Calculated properties

* BaRh2AsP (I4mm): r²SCAN electronic density of states near the Fermi level (within about 0.2 eV) 0.643 states/eV per atom, free-carrier plasma energy averaged over all directions 4.071 eV, intraband plasma energy for polarisation parallel to the basal plane 4.227 eV, unscreened plasma frequency along c 3.740 eV, ρ × λ (directional average) 14.72 10⁻¹⁶ Ω m², product of resistivity and electron mean free path in the ab plane 13.42 10⁻¹⁶ Ω m²
* NbW2Si6 (C222): rev-vdW-DF2 electronic density of states near the Fermi level (within about 0.2 eV) 0.245 states/eV per atom
* BaMgZnGa2 (I-4m2), [110] axis strained uniaxially by +1%: MS-B86bl electronic density of states near the Fermi level (within about 0.2 eV) 0.436 states/eV per atom
* ScZn2 (P6/mmm): GGA-PBEsol electronic density of states near the Fermi level (within about 0.2 eV) 0.711 states/eV per atom, Fermi velocity averaged over the Fermi surface 4.669 10⁵ m/s, Voigt–Reuss–Hill shear modulus 57.12 GPa, E_VRH 140.6 GPa, elastic tensor component C11 194.0 GPa, elastic tensor component C12 49.18 GPa